Rb3Li2VF8 (#164) by r2SCAN+U => me* (∥ ab) 22 m_0
Ni4Al3Si (#123) by r²SCAN => heat of formation -0.60 eV per atom
PdInBi3 (#12) by r2SCAN+rVV10 => interband ε2 at 3 eV 15, interband ε2 at 5 eV 5.3
KFeAuI5 (#15) by r2SCAN+U+rVV10 => volume per atom 40.0 Å³ per atom
La3MgGa2 (#123) by r²SCAN => N(EF) 0.63 per eV per atom
Rb3CmBr6 (#14) by r2SCAN+rVV10 => M_tot 7 μB per formula unit, μ0M 0.21 T
CaAs2O6 (#162) by r2SCAN shifted to the HSE06 gap => direct-transition absorption onset at α = 1 × 10⁴ cm⁻¹ 6.03 eV, calculated offset of the absorption onset above the band gap 0.31 eV, direct-transition absorption onset at α = 10 × 10⁴ cm⁻¹ 6.53 eV, α_dir(589 nm) 0.00 per μm, theoretical maximum power conversion efficiency of a 0.5 μm thick solar cell from direct absorption 0.0 %
LaAgCd (#187) by r²SCAN => volume-normalised absorption cross-section of a small spherical particle in water over 400–700 nm 28 μm²/μm³, volume-normalised absorption cross-section of a small spherical particle in water over 700–1350 nm 4.3 μm²/μm³
MgCu4In (#216) by r²SCAN => interband ε2 at 0.5 eV 35, interband ε2 at 0.75 eV 39, interband ε2 at 1 eV 19, interband ε2 at 1.25 eV 11, interband ε2 at 1.5 eV 9.3, interband ε2 at 2 eV 30
YMg5Ag6 (P2/m) by r²SCAN => bulk modulus 69 GPa
NiFe2Se4 (C2/m) by r²SCAN => stiffness matrix element C11 71.4 GPa, stiffness matrix element C12 38.3 GPa, stiffness matrix element C13 22.6 GPa, stiffness matrix element C22 108 GPa, stiffness matrix element C23 36.5 GPa, stiffness matrix element C33 118 GPa
Y6RuCu5 (#65) by r²SCAN => ε1 at 633 nm -1.8, Im(ε) at 633 nm 11
Mg2Ir5B2As (P4/mbm), 193Ir Mössbauer spectrum by r²SCAN => average isomer shift relative to Ir metal -0.60 mm/s
YMg2Pd2 (#139) by r²SCAN => R at λ = 450 nm 51 %, R at λ = 550 nm 61 %, R at λ = 633 nm 75 %, R at λ = 650 nm 76 %
ordered AuIn1.5Ga0.5 (#115) by r²SCAN => ε1 at 633 nm -10, Im(ε) at 633 nm 33
Y2Ni2Si (#71) by r²SCAN => bulk modulus 105 GPa
Ba3Sr2Ca8 (#12) by r²SCAN => shortest Ca–Ca bond length 3.50 Å, nearest-neighbour bond length d(Sr–Ca) 3.74 Å, nearest-neighbour bond length d(Ba–Ca) 3.90 Å
ScPt5B (P4/mmm) by r²SCAN => PDOS(EF) of scandium 3d orbitals per eV per atom of Sc 0.15, PDOS(EF) of platinum 5d orbitals per eV per atom of Pt 0.51, PDOS(EF) of boron 2p orbitals per eV per atom of B 0.12
C4H5F2NO2 (P21/c) by r2SCAN+rVV10 => bandgap pressure coefficient αP -9.0 meV/GPa, calculated derivative of the band gap with respect to ln V 0.15 eV, calculated direct band gap deformation potential ∂Eg,dir/∂ln V 0.15 eV, K 16.1 GPa
La2Pt4GaAs3 (P-4m2) by r²SCAN => La 5d orbital occupancy per atom 2.1, normalized first moment of the occupied La 5d projected density of states about EF -2.90 eV, La 4f orbital occupancy per atom 0.2, normalized first moment of the occupied La 4f projected density of states about EF -2.02 eV, Pt 5d orbital occupancy per atom 8.8, normalized first moment of the occupied Pt 5d projected density of states about EF -3.76 eV
LaRhCuAl2 (#129) by r²SCAN => interband ε2 at 0.5 eV 84, interband ε2 at 0.75 eV 43, interband ε2 at 1 eV 38, interband ε2 at 1.25 eV 30, interband ε2 at 1.5 eV 23, interband ε2 at 2 eV 19
NaPaI4 (C2/m) by r2SCAN+rVV10 => CB effective mass mn* within the layers 2.0 m_0, DOS effective mass md* of the conduction band 3.0 m_0, CB effective density of states at 300 K 1.3e+20 cm⁻³, gap to the next-higher conduction band in the same spin channel 0.00 eV, absolute energy difference between the majority- and minority-spin conduction band edges 0.22 eV, mh 5.1 m_0
AgAuCl6 (C2/m) by HSE => calculated E_gap 1.79 eV
Mn2CrTaO6 (#146) by r2SCAN+U shifted to the HSE06 gap => RI at 589 nm (polarization ⊥ c) 2.24, refractive index along the c axis at 589 nm 2.23